Computed values

MnZn4 in Im-3m, +2% uniaxial strain along [001] by PW91 (remark: not the ground state) => largest local magnetic moment (spin contribution) 2.677 μ_B
tetragonal Cu6NiPt in P4/mmm by BLYP (remark: doubtful: it includes the strain energy of another functional's geometry) => ΔHf -0.04 eV/atom
purple plague (AuAl2) in Fm-3m by MS2 => density of states within about 0.2 eV of the Fermi energy 0.298 states/eV per atom, mean Fermi velocity ⟨vF⟩ 11.11 10⁵ m/s
Rb2PdI6 in Fm-3m, +3% uniaxial strain along [111], other dimensions held by HSE06+D3(BJ) => calculated Eg (direct) 0.492 eV
MoCrB2 in I41md by LDA => density of states within about 0.2 eV of the Fermi energy 0.491 states/eV per atom
tetragonal BiAuMg in P4/nmm by PBEsol => ΔHf -0.24 eV/atom
rhombohedral ordered In0.6Al0.4As0.4Sb0.6 in R3m by PET-OMAD-S (machine-learned potential) => modulus of rigidity (Hill average) 22.32 GPa, Hill-averaged Young's modulus 58.17 GPa, elastic tensor component C11 78.57 GPa, elastic tensor component C12 32.92 GPa, elastic tensor component C13 31.29 GPa, elastic tensor component C33 96.66 GPa
monoclinic MoGdO4F in P21/c by PBE+U => largest local magnetic moment (spin contribution) 6.840 μ_B
monoclinic Ta2ZrC3 in P21/m by r²SCAN+SOC => density of states within about 0.4 eV of the Fermi energy 0.275 states/eV per atom
orthorhombic Sb2Fe2Al2O9 in Pbam by PBE+U => calculated k-mesh bandgap (can be wider than the actual bandgap, values under 0.1 eV given as 0) 2.03 eV
Sn2SbPCl2, nanosheet by PBEsol => calculated energy gap 0.79 eV
orthorhombic MgCaF4 in Cmmm, +3.6% uniaxial deformation along [100], cell otherwise fixed by LDA => strain energy per atom 9.322 meV per atom, tension-positive uniaxial stress 6.158 GPa